First-principles data

With r2SCAN ΔSCF, we obtain for an O atom (of a hydroxyl; neighbours Ga at 1.87 Å (which has 4 O), Zn at 2.03 Å (4 O); H at 0.976 Å; 0.98 Å from the defect) at interstitial H (charge -1; as a hydroxyl; nearest metals Ga at 2.3 Å, Zn at 2.4 Å, Ga at 2.6 Å, Ga at 2.7 Å and Zn at 2.8 Å) in amorphous Ga-Zn oxide (Ga:Zn = 1:2) (remark: a learned potential made the glass; it may ionize in a larger cell; metals trap two of the electrons, and in HSE06 such forms are almost never as stable as charge +1; without the cell's charged background, about 0.2 eV higher per unit of positive charge) an O 1s XPS binding energy shift vs. the mean over O atoms in the defect-free film of 1.17 eV.
With HSE06, we obtain for Co on Al's site in InAl3As4 (P-43m) (an ordered alloy) (remark: less sure for a partly filled d or f shell; this method missed its lab check) a (0/-1) CTL above the VBM of 0.26 eV and a (0/-1) CTL below the CBM of 1.89 eV.